First-principles data

Q: What does DFT-PBEsol give for Hg3S2Se in No. 36?
A: The minimum optical phonon frequency ω_min at the Γ point (imaginary modes negative) is 22.55 1/cm.

Task: estimate the DFT-PBEsol result for Sr2As2O2S3 in C2/m.
Answer: minimum optical phonon frequency ω_min at the Γ point (imaginary modes negative) -124.5 1/cm, average high-frequency dielectric constant 9.733 and long-wavelength refractive index n_∞ averaged over polarisation directions 3.120

Task: estimate the DFT (LDA) result for rhombohedral S in R-3 (at 2 GPa).
Answer: minimum optical phonon frequency ω_min at the Γ point (imaginary modes negative) 137.3 1/cm

Q: What does DFT-PBEsol give for AgPbSeI in No. 160?
A: The minimum optical phonon frequency ω_min at the Γ point (imaginary modes negative) is 46.99 1/cm, the average high-frequency dielectric constant is 13.50 and the long-wavelength refractive index n_∞ averaged over polarisation directions is 3.674.

Q: What does DFT (LDA) give for Zn2Ge in No. 225?
A: The minimum optical phonon frequency ω_min at the Γ point (imaginary modes negative) is 131.4 1/cm.

Task: estimate the DFT-PBEsol result for Pb5Se4Te in R-3m (+2% biaxial strain in the (0001) plane, other dimensions held).
Answer: minimum optical phonon frequency ω_min at the Γ point (imaginary modes negative) 15.81 1/cm

Q: What does rVV10 give for Sn4ZrS9Te in No. 156?
A: The minimum optical phonon frequency ω_min at the Γ point (imaginary modes negative) is 13.46 1/cm.

Q: What does PET-OMAD-S (machine-learned potential) give for ordered Ga0.625Al0.375P in No. 160?
A: The minimum optical phonon frequency ω_min at the Γ point (imaginary modes negative) is 39.12 1/cm, the average κ_L at 300 K is 42.27 W/mK, the κ_ph(300 K) perpendicular to the c axis is 50.12 W/mK, the phonon thermal conductivity along the c-axis at 300 K is 26.57 W/mK and the average κ_L at 300 K (isotopically pure) is 44.05 W/mK.